Calculated properties

crystal  space group  theory  magnetic moment [μB per atom]
LiICl6  R-3  DFT-r2SCAN  0.00